Computed values

Cd3SeTe2 [P-4m2, No. 115], sulfur at the tellurium position (site 2 of 3), 1 out of 8
functional: DD-PBE0
calculated widest DOS gap near the Fermi level E_F: 1.288 eV
calculated energy gap between occupied and unoccupied states: 1.288 eV

Ag3O4P [P-1, No. 2], arsenic at the phosphorus position, 1 out of 4
functional: hybrid DFT (HSE06)
calculated widest DOS gap near the Fermi level E_F: 1.615 eV
calculated energy gap between occupied and unoccupied states: 1.615 eV

ordered Mg0.5Cd0.5S [P3m1, No. 156]
functional: DD-r2SCANH
calculated widest DOS gap near the Fermi level E_F: 3.726 eV
calculated energy gap between occupied and unoccupied states: 3.726 eV

zinc-blende AlAs [F-43m, No. 216], lead at the aluminum position, 1 out of 27
functional: DFT (r2SCAN)
calculated widest DOS gap near the Fermi level E_F: 0.931 eV
calculated energy gap between occupied and unoccupied states: 0.000 eV
expt.: undoped AlAs (F-43m): band gap 2.17 eV (298 K)

As4Ga2Sr3 [C2/c, No. 15]
functional: DFT (PBEsol)
calculated widest DOS gap near the Fermi level E_F: 0.656 eV
calculated energy gap between occupied and unoccupied states: 0.656 eV

ZrSe3 [P21/m]
functional: hybrid DFT (HSE06)
calculated widest DOS gap near the Fermi level E_F: 1.084 eV
calculated energy gap between occupied and unoccupied states: 1.084 eV
expt.: optical gap 1.25 eV (ZrSe3 type)

Al4CdSSb4 [Cm, No. 8]
functional: DFT (PBEsol)
calculated widest DOS gap near the Fermi level E_F: 0.554 eV
calculated energy gap between occupied and unoccupied states: 0.554 eV

Mg3O8V2 [Cmce, No. 64], sulfur at the oxygen position (site 1 of 3), 1 out of 16
functional: hybrid DFT (HSE06)
calculated widest DOS gap near the Fermi level E_F: 3.514 eV
calculated energy gap between occupied and unoccupied states: 3.514 eV
expt.: undoped Mg3O8V2 (Cmce): optical gap 3.85 eV (fundamental absorption boundary, optical absorption)